We ran PBE on Cd substituting for Al in Pt3Al (space group I4/mcm) (1 in 8) (remark: doubtful: the average over energy may be far from the value at the Fermi level itself, and can even change the other way) and found that its average DOS within approximately ±0.4 eV of the Fermi level is 0.595 states/eV per atom.
When a v<sub>P</sub><sup>0</sup> center (site 3 of 5) in In<sub>3</sub>Ga<sub>4</sub>P<sub>5</sub>As<sub>2</sub> (space group Cm, monoclinic) (28-atom simulation cell) is calculated with PBE, the calculated occupied-unoccupied gap is 0.000 eV.
We ran HSE06@PBE on a (001) slab of anticotunnite Na<sub>2</sub>S (8.3 Å thick film) and found that its calculated direct band gap is 2.829 eV.
As measured, RbO3Br (R3m) has a formation enthalpy of -367.3 kJ/mol. When RbO<sub>3</sub>Br (space group R3m, rhombohedral) is calculated with MACE-MPA-0 (machine-learned potential) (remark: doubtful: it relaxed to a cell whose proportions differ from the given one's by over 8%), the E<sub>f</sub> is -0.8 eV/atom.
We ran PBE on a (110) thin film of Ge<sub>2</sub>N<sub>2</sub>O (approximately 9 Å thick, with Sb on the outermost N sites) and found that its conduction band minimum below the vacuum level is 4.4 eV.
We ran r2SCAN on Ta<sub>2</sub>CN (space group Pmma, orthorhombic) and found that its cell length a is 5.742 angstrom, its lattice parameter b is 3.004 angstrom and its unit-cell parameter c is 5.211 angstrom.
Experiment gives bulk HfO2 (monoclinic, P21/c) a band gap of 6.0 eV (approximate). We ran MS2 on a (001) slab of monoclinic HfO<sub>2</sub> (7.8 Å thick film) (remark: doubtful: the cells may differ in a second way, such as a distortion that only some of them made, so their differences needn't come from the stated change) and found that its calculated E<sub>g</sub> is 4.4 eV.
When a Sc<sub>Ti</sub> center (10-fold site) in Ti<sub>2</sub>Pt<sub>2</sub>GeSi (space group R3m, rhombohedral) (-0.8% (0001) biaxial strain ({111} of the parent cubic lattice), 1 out of 8 replaced) is calculated with PBE, the cell length a is 4.168 angstrom, the unit-cell parameter c is 20.95 angstrom, the average distance from the impurity site to the 10 nearest atoms is 2.850 angstrom and the ΔV/V (per-atom volumes) is 1.039 %.
We ran PBEsol on a v<sub>Na</sub><sup>0</sup> center in Na<sub>2</sub>SO<sub>4</sub>-V (42-atom simulation cell, with respect to the elemental phases) and found that its energy of formation is 4.6 eV.
Measurements on CoSi (P213) find a work function of 4.87 eV (polycrystal). We ran PBEsol on a (001) slab of ε-CoSi (4.4 Å thick film) and found that its work function φ is 4.6 eV.
When a (001) slab of TiO<sub>2</sub> (space group Pnma, orthorhombic) (9.0 Å thick film) is calculated with PBEsol, the average nearest-neighbor distance ⟨d<sub>NN</sub>⟩ is 1.838 angstrom, the film thickness t from the outermost nuclear positions is 7.738 angstrom and the closest atom–atom distance is 1.784 angstrom.
We ran PBE on the (110) surface of Co2FeSi (space group Fm-3m) (7.9 Å film) and found that its work function φ is 4.8 eV.
When Ti<sub>2</sub>GeO<sub>6</sub> (space group C2, monoclinic) is calculated with SCAN (remark: doubtful), the harmonic mean of the directional hole effective masses is 2.598 mₑ.
When a (010) slab of In<sub>2</sub>AlPSb<sub>2</sub> (space group Imm2, orthorhombic) (11.0 Å thick film) is calculated with PBEsol, the VBM depth below vacuum is 4.5 eV.
When an Al<sub>Si</sub> center (site 2 of 4) in ordered Si<sub>0.5</sub>Ge<sub>0.5</sub> (space group Cm, monoclinic) (site fraction 1/16) is calculated with AM05 (remark: doubtful: it includes the strain energy of another functional's geometry), the substitution energy E<sub>sub</sub> is 0.7 eV.
When Pb substituting for In in Sc2InN3 (space group C2/m) (25% Pb) is calculated with LAK, the total spin moment m<sub>s</sub> of the cell is 1 μB and the max. atomic spin moment m<sub>s</sub> is 0.181 μB.
When the (11-20) surface of TaNbCP (space group P-6m2) (4.0 Å film) is calculated with SevenNet-l3i5 (machine-learned potential) (remark: doubtful: the cells may differ in a second way, such as a distortion that only some of them made, so their differences needn't come from the stated change), the specific surface energy is 1.0 J/m^2.
When a neutral H interstitial in chalcopyrite CuGaSe2 (space group I-42d) (32-atom cell) is calculated with PBEsol, the largest displacement magnitude among host-lattice atoms is 0.582 angstrom.
We ran MACE-MPA-0+D3(BJ) (machine-learned potential) on CdIn<sub>2</sub>SeS<sub>3</sub> (space group P1, triclinic) and found that its E<sub>f</sub> is -0.6 eV/atom.
We ran BLYP on CuAlHf<sub>2</sub>O<sub>6</sub> (space group R3, rhombohedral) and found that its volume per atom is 12 Å³ per atom.
We ran PBE+D3 on a 2D sheet of ordered Bi<sub>2</sub>S<sub>1.5</sub>Se<sub>1.5</sub> (space group C2/m, monoclinic) (2-layer) and found that its calculated direct band gap is 0.636 eV.
As measured, AlN (wurtzite, P63mc) has an electron affinity of 1.9 eV (298 K). When a (110) slab of zinc-blende AlN (10.8 Å thick film) is calculated with PBEsol, the conduction band minimum below the vacuum level is 3.1 eV.
We ran PBEsol on a (001) slab of AgAl<sub>3</sub> (space group C2/m, monoclinic) (9.6 Å thick film) and found that its specific surface energy is 1.0 J/m^2.
When a B<sub>C</sub> center (next to 4 V and 2 W) in WVC<sub>2</sub> (space group Pmm2, orthorhombic) (with 6.25% boron) is calculated with PBE, the cell length a is 2.790 angstrom, the lattice parameter b is 2.881 angstrom, the unit-cell parameter c is 4.988 angstrom, the average distance from the impurity site to the 6 nearest atoms is 2.207 angstrom and the ΔV/V (per-atom volumes) is 0.641 %.